Q: What does HSE06 on r²SCAN geometries give for an In atom (bonded to 5 O at 2.05 to 2.27 Å) in amorphous InGaZnO4 generated with a cooling rate of 270 K/ps (pristine, quenched model 7) (remark: such values missed their lab check, which had only other elements; a learned potential made the glass)?
A: The quadrupole coupling C_Q of ¹¹⁵In is -203 MHz.

Q: What does PBEsol give for the band of the antisymmetric deformation of GeH3 bonded to Ge (2 modes per cell) at the reacting site before the step GeH3* → GeH* + H2(g) (at the two atoms of one dimer (Ge-GeH3 and Ge-H)) on Si(001)-2×1 with adsorbed H on all spectator sites (2.4 nm² surface cell) (remark: not checked against measurements)?
A: The infrared intensity (per cell, field normal to the surface) is 0.7 km/mol.

Task: estimate the HSE06 on r²SCAN+rVV10 geometries result for antipolar orthorhombic (Pbca) ZrO2 with Ce on 12.5% of the cation sites, with the dopants clustered on neighbouring sites (stress-free, Zr28Ce4O64 cell) (remark: not checked against measurements).
Answer: energy relative to the polar Pca21 phase -1.0 meV per formula unit

Task: estimate the PBEsol result for O diffusion along the coincidence interface of Cu(111) with bcc Ta(110) (near-coincidence match 14:10, rotated through 10.2°, Ta layer strained in plane by 3.1% and -2.7%) (remark: the same calculation in r2SCAN missed its lab check; an idealized interface).
Answer: migration barrier of the interstitial O (along [-101]) 1.75 eV and migration barrier of the interstitial O (along [1-21]) 1.75 eV

Task: estimate the r²SCAN result for the 90° Shockley partial dislocation in cubic InAs (F-43m) (Burgers vector 1/6⟨112⟩, line along ⟨110⟩, glide plane (111), core structure: glide set, with the double-period reconstruction, dipole array with cores 21 Å apart) (remark: not checked against measurements).
Answer: shortest In-As bond (at the As core) 2.58 Å, longest In-As bond (at the As core) 2.77 Å and As-As bond length (at the As core) 2.49 Å

Q: What does ωB97M-V/C-PCM//B3LYP-D4 give for the aqueous cleavage of the Si-Si bond of Si(BH3⁻)(SiH3)(OH)-SiH3 (a cluster model of silicon with boron) by HF (1 M etchant, +3 explicit H2O, direct reaction, no adduct formed) (remark: this method missed its lab check)?
A: The Gibbs energy of the reactant complex relative to the separated reactants (25 °C) is 17.3 kJ/mol, the Gibbs energy of the first transition state relative to the separated reactants (Si-F forms, Si-Si breaks and 2 H transfers, 25 °C) is 103.6 kJ/mol, the Gibbs energy of the intermediate relative to the separated reactants (with the bond broken and a new group on the center, 25 °C) is 67.7 kJ/mol and the Gibbs energy of the product complex relative to the separated reactants (25 °C) is -95.8 kJ/mol.

Task: estimate the ωB97M-V//ωB97X-D3(BJ) result for gaseous Ru(CO)4(N2) (name: tetracarbonyl(dinitrogen)ruthenium) (remark: not checked against measurements).
Answer: vertical ionization energy 8.22 eV, adiabatic electron affinity (the anion is in loosely held pieces) 1.49 eV and anion vertical detachment energy (the anion is in loosely held pieces) 2.74 eV

Q: What does HSE06 + Boltzmann transport with a constant mean free path give for cubic InZrPt2 (Fm-3m) (after r2SCAN structural relaxation) (remark: the same calculation in r2SCAN missed its lab check; the lattice has imaginary phonons at 295 K in one or more functionals)?
A: The ordinary weak-field Hall coefficient at 295 K (negative if electron-like) is 0.066 ×10⁻¹⁰ m³/C.

Task: estimate the PBEsol result for the band of the N-H stretch of weakly hydrogen-bonded NH bonded to three Al (2 modes per cell) at the reacting site before the step N-H* + HfCl4 → N-HfCl3* + HCl on AlN(10-10) slab with a single H adsorbed on every top-layer N and a single NH2 on every top-layer Al (0.9 nm² surface cell).
Answer: harmonic wavenumber (intensity-weighted mean) 3138 cm-1

Q: What does PBEsol give for the P21/c monoclinic phase of HfO2 with Sc dopants at 6.25% of cation sites and charge-neutralizing O vacancies at 1.56% of sites (film constrained in plane to the (111) net of the polar phase, biaxially strained by -2%, own lowest-energy orientation, alloy modeled by one Hf30Sc2O63 SQS) (remark: not checked against measurements; the monoclinic phase is strongly distorted)?
A: The shortest edge of the pseudocubic cell is 5.024 Å, the middle edge of the pseudocubic cell is 5.134 Å and the longest edge of the pseudocubic cell is 5.323 Å.

Task: estimate the r²SCAN+rVV10 result for one Ca atom on free-standing pristine monolayer 1T-PtS2 (where it lands, in a periodic sheet of 48 atoms).
Answer: highest filled level relative to the vacuum (on the atom's side) -4.42 eV and lowest empty level relative to the vacuum (on the atom's side) -3.81 eV

Q: What does scalar-relativistic Hartree-Fock give for a free pair of neutral sulfur and niobium atoms (lowest electronic state found, head-on collision, vs. center-of-mass energy) (remark: not checked against measurements)?
A: The distance of closest approach (at 1 eV) is 1.763 Å, the distance of closest approach (at 3 eV) is 1.688 Å, the distance of closest approach (at 10 eV) is 1.531 Å, the distance of closest approach (at 30 eV) is 1.315 Å, the distance of closest approach (at 100 eV) is 1.038 Å and the distance of closest approach (at 300 eV) is 0.788 Å.

Q: What does LDA give for W-doped t-Hf0.5Zr0.5O2 (P42/nmc) with 12.5% of cation sites substituted and 6.25% of cation sites vacant for charge compensation (fully relaxed, single Zr14Hf12W4O64 SQS) (remark: not checked against measurements; the tetragonal cell is distorted, and is tetragonal only on average)?
A: The mean optical permittivity is 5.50.

Q: What does ωB97M(2) with measured sublimation enthalpies give for RuO4(g) + 8 N2H4(g) → Ru(s) + 8 NHNH(g) + 4 H2(g) + 4 H2O(g) (remark: the same calculation in ωB97M-V missed its lab check)?
A: The reaction enthalpy at 298 K is 1.87 eV.

Task: estimate the HSE06 on r²SCAN geometries result for an O atom (bonded to 1 In, 1 Ga and 1 Zn; to 2 In, 1 Ga and 1 Zn without the defect; 2.63 Å from the defect) at an O vacancy holding one H (charge -1; as H on metal; the missing O was bonded to 2 In, 1 Ga and 1 Zn; nearest metals In at 2.1 Å, Zn at 2.1 Å, Ga at 2.1 Å, In at 2.2 Å and Zn at 3.3 Å) in amorphous oxide with a metal composition of In:Ga:Zn = 2:1:3 (remark: such values missed their lab check; a learned potential made the glass; metals trap two of the electrons, and in HSE06 such forms are almost never as stable as charge +1; includes a lasting rearrangement of the glass; the sign means little, as η is near 1).
Answer: quadrupole coupling C_Q of ¹⁷O 3.02 MHz

Task: estimate the r²SCAN+rVV10 result for the reaction Si-F + HCl → Si-Cl + HF of one molecule with one Si-F bond in fluorosilicate glass (SiOF) with 7% F (modelled as Si36F8O68) (at one 1.58 Å bond picked for a low transition state, with the attacked Si bonded to F at 1.58, O at 1.60, O at 1.61 and O at 1.61 Å, and the leaving F to 1 Si) (remark: the glass is a bond-switching model).
Answer: calculated gap of the cell at Γ (before the molecule comes) 6.45 eV, calculated gap of the cell at Γ (with the molecule beside it, before it reacts) 6.14 eV, calculated gap of the cell at Γ (at the transition state) 6.40 eV and calculated gap of the cell at Γ (in the product) 6.45 eV

Q: What does HSE06 give for Ga_W in 2H-WSe2 (P63/mmc) (remark: not checked against measurements)?
A: The transition level above valence band (0/-1) is 0.55 eV, the transition level below conduction band (0/-1) is 0.96 eV, the transition level above valence band (-1/-2) is 1.10 eV and the transition level below conduction band (-1/-2) is 0.41 eV.

Task: estimate the ωB97M-V//ωB97X-D3(BJ) result for the gas-phase DEA reaction SnFCl2 + e⁻ → SnCl2 + F⁻ (remark: not checked against measurements).
Answer: thermochemical threshold energy at 0 K -0.46 eV

Q: What does r²SCAN+rVV10//rev-vdW-DF2 give for IrF6 adsorbed on Al/Ir-terminated IrAl(110) (remark: the same calculation in rev-vdW-DF2 missed its lab check on binding energies; the surface itself rearranges; some starts fell apart, so it may be short-lived)?
A: The harmonic free energy of adsorption at 10 Pa (200 °C) is -3.25 eV, the harmonic free energy of adsorption at 10 Pa (300 °C) is -2.99 eV and the harmonic free energy of adsorption at 10 Pa (400 °C) is -2.73 eV.

Task: estimate the r²SCAN result for Ti_i in monoclinic HfO2 (q = +4) (remark: such values missed their lab check, which had only other elements; the frozen core may make Hf's shifts 10 to 20% too large).
Answer: initial-state Hf 4f binding-energy shift from the perfect crystal (one atom 2.6 Å from the defect's centre) 1.01 eV, initial-state Hf 4f binding-energy shift from the perfect crystal (one atom 2.8 Å from the defect's centre) 0.95 eV, initial-state Hf 4f binding-energy shift from the perfect crystal (one atom 3.0 Å from the defect's centre) 0.86 eV and initial-state Hf 4f binding-energy shift from the perfect crystal (mean over 2 atoms 3.1 Å from the defect's centre) 1.00 eV

Q: What does RPBE//rev-vdW-DF2 give for the reaction Rh(acac)* → Rh* + acac* on Rh(111) (acac: acetylacetonate) (remark: this method puts whole depositions too far uphill)?
A: The reaction energy (each species adsorbed separately) is 0.51 eV.

Task: estimate the transition-state theory on rev-vdW-DF2//r²SCAN+rVV10 result for the reaction [C4H9O3P]H* + MoCl5 → [C4H9O3P]MoCl4* + HCl at a full inhibitor layer of butylphosphonic acid (bound by BuPO3H2 + OH* → PC4H10O3* + H2O; 4.7 per nm²) on amorphous Ta2O5 film surface with an areal OH density of 4.7/nm² (1.27 nm² surface unit cell, gas-phase pressure of 10 Pa) (remark: not checked against measurements; an unconfirmed saddle; one patch of a glass that a learned potential made; the slab has a lower form; with estimated vibrations).
Answer: log10 of the net rate per site in s⁻¹, ignoring competing reactions (250 °C) -19.0, log10 of the net rate per site in s⁻¹, ignoring competing reactions (400 °C) -14.7 and log10 of the net rate per site in s⁻¹, ignoring competing reactions (550 °C) -12.0

Task: estimate the r²SCAN result for an O atom (bonded to 2 In and 1 Ga at 1.85 to 2.10 Å) in amorphous oxide with a metal composition of In:Ga:Zn = 3:1:1 (pristine, quenched model 1) (remark: such values missed their lab check; a learned potential made the glass).
Answer: quadrupole coupling C_Q of ¹⁷O 4.51 MHz and field-gradient asymmetry η 0.33

Q: What does transition-state theory on HSE06-D3(BJ)//r²SCAN+rVV10 give for MoOCl4 adsorbed on Cu2O(100) with 5.6 bridging OH per nm² (a model of copper's native oxide) (1.43 nm² cell) (remark: not checked against measurements; an electron probably moves on adsorption; its electronic state is in doubt)?
A: The Arrhenius activation energy of molecular desorption (250 °C) is 2.67 eV, the log10 of the rate constant of molecular desorption in s⁻¹ (150 °C) is -14.8, the log10 of the rate constant of molecular desorption in s⁻¹ (250 °C) is -8.6, the log10 of the rate constant of molecular desorption in s⁻¹ (350 °C) is -4.5 and the log10 of the rate constant of molecular desorption in s⁻¹ (450 °C) is -1.6.

Task: estimate the HSE06 on r²SCAN geometries result for an In atom (bonded to 6 O; 3.87 Å from the defect) at interstitial H (charge -1; as a hydroxyl; nearest metals Ga at 2.4 Å, In at 2.6 Å, Zn at 2.7 Å, In at 2.7 Å and In at 2.9 Å) in amorphous oxide with a metal composition of In:Ga:Zn = 3:1:2 (remark: such values missed their lab check, which had only other elements; a learned potential made the glass; metals trap two of the electrons, and in HSE06 such forms are almost never as stable as charge +1; includes a lasting rearrangement of the glass).
Answer: quadrupole coupling C_Q of ¹¹⁵In -204 MHz

Task: estimate the HSE06 result for CrB-type NbB (r²SCAN geometry, c < a < b setting).
Answer: ballistic conductance per area (across the (001) plane) 0.563 ×10¹⁵ S/m², ballistic conductance per area (across the (100) plane) 0.439 ×10¹⁵ S/m², ballistic conductance per area (across the (010) plane) 0.550 ×10¹⁵ S/m², ballistic conductance per area (across the (110) plane) 0.454 ×10¹⁵ S/m², ballistic conductance per area (across the (101) plane) 0.492 ×10¹⁵ S/m² and ballistic conductance per area (across the (011) plane) 0.563 ×10¹⁵ S/m²

Q: What does harmonic transition-state theory on rev-vdW-DF2 give for the elementary step cyclo[CCHCHCHCH]* → cyclo[CCCHCHCH]* + H* on the Al/Ni-terminated NiAl(110) surface (remark: this method missed its lab check on barriers)?
A: The log10 of the forward rate constant in s⁻¹ (200 °C) is 6.8, the log10 of the forward rate constant in s⁻¹ (300 °C) is 8.0, the log10 of the forward rate constant in s⁻¹ (400 °C) is 8.8 and the log10 of the backward rate constant in s⁻¹ (300 °C, per site at unit coverages) is 7.9.

Q: What does ωB97M-V//r²SCAN+rVV10 give for the reaction HfCp(OMe)3 → Hf(C5H5)(OMe)2* + OMe* (HfCp(OMe)3 = (cyclopentadienyl)trimethoxohafnium) on amorphous WO3 with 4.1 OH/nm² (model of the native oxide on W) (surface cell area 1.46 nm²) (remark: r2SCAN+rVV10 missed its lab check on barriers; a lower path may exist; a structure isn't fully relaxed; one patch of a glass that a learned potential made; other bonds change too; the adsorbed molecule has a nearly broken bond)?
A: The activation barrier (from the adsorbed state) is 0.49 eV.

Task: estimate the HSE06 (relaxed in HSE06) result for substitutional Cl at the O site in a-InGaZnO with In:Ga:Zn = 10:1:1 (first shell of the O site before the defect is introduced: Ga at 1.84 Å, In at 2.04 and 2.14 Å) (remark: a learned potential made the glass; not checked against measurements; one site in one model; includes a lasting rearrangement of the glass).
Answer: reaction energy of filling the O vacancy (negative if favourable) (from ½Cl2, charge 0 when empty and +1 when filled, Fermi level at the conduction band minimum) -1.62 eV and reaction energy of filling the O vacancy (negative if favourable) (from ½Cl2, charge +2 when empty and +1 when filled, Fermi level at the conduction band minimum) -1.55 eV

Task: estimate the r²SCAN+rVV10 result for the etch step (*O)3SiBr + HF(g) + H2O(g) → (*O)2SiBrF + *OH + H2O(g) (HF breaking the Si-O back bond, with H2O as the proton's relay) on α-cristobalite SiO2(101) with 4.9 single silanols per nm² (1.63 nm² cell) (remark: not checked against measurements).
Answer: co-adsorption energy of both molecules before reaction (negative if bound) -1.40 eV, reaction energy (from the separated reactants to the separated products) 0.58 eV, reaction energy (from the separated reactants to the separated products, at the best site found) -0.45 eV and reaction energy (from the separated reactants to the adsorbed products, before desorption) -0.17 eV

Q: What does transition-state theory on r²SCAN+rVV10 give for the reaction Si-C + H2 → Si-H + H-C of one molecule with one Si-C bond in amorphous SiBCN containing 8 atomic percent hydrogen (modeled as Si28B24N54C8H10) (single typical site: bond length 1.9 Å, Si under attack with 2 N and 2 C neighbors, departing C with 2 B and 2 Si neighbors and angles to the bond of 95°, 115° and 130°) (remark: not checked against measurements; the glass is a bond-switching model; other bonds change too; this glass's gap and easiest reactions may be those of defects; may be several orders of magnitude too high; no tunnelling or back reaction)?
A: The log10 of the rate constant in s⁻¹ (once the molecule is beside the bond, 25 °C) is -0.2 and the log10 of the rate per bond in s⁻¹ (in equilibrium with the gas at 1 bar, 25 °C) is -45.4.

Task: estimate the r²SCAN on HSE06 geometries result for N on O's site next to N on O's site in alpha-Al2O3 (R-3c) (charge +2, spin 1, about C1 symmetry, nucleus: Al with 5 O at 1.79 to 1.98 Å and 1 N at 2.25 Å, 2.25 Å from the atom with the most spin) (remark: the isotropic part lacks core polarization).
Answer: isotropic ²⁷Al hyperfine coupling a 8.70 MHz and axial ²⁷Al hyperfine coupling b (A∥ = a + 2b) 2.53 MHz